We ran HSE06-D3(BJ)//r2SCAN+rVV10 on the reaction O-H* + InMe3 → O-InMe2* + CH4 (first ligand exchange) on a-Al2O3 surface, OH coverage 7.2 nm⁻² (1.11 nm² surface cell) (remark: not checked against measurements; one patch of a glass that a learned potential made) and found that its adsorption energy of the reactant before it reacts (negative values mean binding) is -1.29 eV, its reaction energy ΔE, separated reactants → separated products is -2.32 eV, its energy of the adsorbed products relative to the separated reactants, before desorption is -2.56 eV and its energy of desorption of the gaseous product is 0.23 eV. When the third transition state in the aqueous cleavage of the B-O bond of B(OH)2-OSi(OH)3 (a cluster model of borosilicate glass) by water (2 further explicit waters, in pure water, associative path; at this point: H transfer) is calculated with ωB97M-V/SMD//B3LYP-D4, the B(central)–O(leaving) Wiberg index is 0.57, the IAO atomic charge at the B centre is 0.89 e and the IAO-derived partial atomic charge on the O being displaced is -0.84 e. When the cleavage of the Si–O bond by HF in water for the SiF3-OSi(OH)3 cluster model of SiO2 (4 additional explicit water molecules, 1 M etchant, associative mechanism) is calculated with ωB97M-V/C-PCM//B3LYP-D4 (remark: this method missed its lab check), the ΔG_TS4 relative to the sum of the isolated reactants (Si-O scission, T = 25 °C) is 20.9 kJ/mol and the Gibbs free energy of the product complex relative to the separated reactants at 25 °C is 17.3 kJ/mol. We ran rev-vdW-DF2 on subsurface interstitial F under the Si/Ti-terminated C54-TiSi2(131) surface (axes a < b < c, the most weakly bound atom of an adsorbed layer of 5.4 F atoms/nm² (4 per cell), with the others left on the surface, most stable site up to 2.15 Å deep) and found that its maximum host-atom displacement induced by all F atoms in the cell is 1.21 Å and its host-lattice strain energy per cell due to all F atoms is 2.22 eV. When CH3OH* → CH2OH* + H* on Ir(111) at a MeCp precoverage of 1.9 nm⁻² (surface cell area 1.61 nm²) is calculated with rev-vdW-DF2 (remark: not checked against measurements), the reaction energy E_rxn, non-interacting separate adsorbates is -0.12 eV. We ran harmonic transition-state theory on rev-vdW-DF2 on the reaction Rh(EtCp)(cod)* + O* → Rh(cyclo[CH2CH2CHCHCH2CHCHCH])(EtCp)* + OH* on Rh(211) precovered with 7.9 O per nm² (1.78 nm² cell, cod: 1,5-cyclooctadiene) (remark: this method missed its lab check on clean surfaces' barriers; the layer rearranges into a higher form than its reference, and a lower one may exist; may be too fast, as any rise to the separated fragments isn't counted) and found that its log10 of the forward rate constant in s⁻¹ at 200 °C, per site at unit coverages is 0.8, its log10 of the forward rate constant in s⁻¹ at 300 °C, per site at unit coverages is 2.8 and its log10 of the forward rate constant in s⁻¹ at 400 °C, per site at unit coverages is 4.2. We ran r2SCAN on r2SCAN+rVV10 geometries on an O atom (in C5O5W; bonded to C; one of 3 alike) of the adsorbed product of the step W(CO)6 → W(CO)5* + CO* on bare Ru(0001) surface (at a coverage of 0.99/nm²) (remark: the product may have lower forms; a charge-transfer final state, so the main line may lie higher) and found that its QTAIM charge of O in the presence of the core hole, including the hole's charge is -0.72 e and its change in adsorbate Bader electron population from the ground state to the core-hole state (overestimates electron transfer) is 0.89. We ran rev-vdW-DF2 on AlH3Cl* + NiCl* -> AlH2Cl* + NiHCl* on Al-terminated NiAl (100) (remark: this method missed its lab check) and found that its E_act vs. separately adsorbed reactants is 0.47 eV.